Simulation summary

At the r²SCAN level, substitutional magnesium on the silver site (MgAg) (next to 12 Ag) in Cu4Ag3 (R-3m) (with 8.33% magnesium) shows a unit-cell parameter a of 2.744 angstrom, a length of lattice vector c of 45.51 angstrom, a mean dopant–neighbour distance over the 12 closest atoms of 2.843 angstrom and a per-atom volume change ΔV/V0 of -0.033 %.